compound & space group & system & method & remark & result \\
\hline
magnesium nickel oxide MgNiO$_{2}$ & #166 & neutral vacant O site (VO), 28-site supercell & DFT-r2SCAN & - & net spin magnetization integrated over the cell 12 Bohr magnetons; max. atomic spin moment m$_{s}$ 1.642 Bohr magnetons \\
ZrLi$_{2}$TeO$_{6}$ & #146 & neutral vacant Zr site (VZr), 40-site supercell & DFT-r2SCAN & - & net spin magnetization integrated over the cell 4 Bohr magnetons; max. atomic spin moment m$_{s}$ 0.682 Bohr magnetons \\
cesium silver aluminum chloride Cs$_{2}$AgAlCl$_{6}$ & #225 & neutral vacant Cs site (VCs), 40-site supercell & DFT-r2SCAN & doubtful & net spin magnetization integrated over the cell 1 Bohr magnetons \\
WMoSe4 & P-6m2 & Sb substituting for W, 1 in 4 & DFT-PBE & - & net spin magnetization integrated over the cell 1 Bohr magnetons; max. atomic spin moment m$_{s}$ 0.187 Bohr magnetons \\
FeNiF4 & Cmmm & neutral H interstitial, 24-atom cell & DFT-PBEsol & doubtful: the moment doesn't fit the electron count, so bands are partly filled on this k-mesh & net spin magnetization integrated over the cell 9.705 Bohr magnetons; max. atomic spin moment m$_{s}$ 3.546 Bohr magnetons \\
Mg$_{2}$GeHfO$_{6}$ & #146 & Al at the Hf position (AlHf), site fraction 1/4 & optB86b-vdW & - & net spin magnetization integrated over the cell 0.999 Bohr magnetons; max. atomic spin moment m$_{s}$ 0.119 Bohr magnetons \\
cesium iron sulfide CsFeS$_{2}$ & #44 & neutral vacant Fe site (VFe), 32-site supercell & DFT-PBE & - & net spin magnetization integrated over the cell 2 Bohr magnetons; max. atomic spin moment m$_{s}$ 2.692 Bohr magnetons \\
lithium niobium bismuth oxide Li$_{2}$NbBiO$_{6}$ & #146 & Hf at the Nb position (HfNb), site fraction 1/4 & DFT-PBE & - & net spin magnetization integrated over the cell 0.996 Bohr magnetons; max. atomic spin moment m$_{s}$ 0.132 Bohr magnetons \\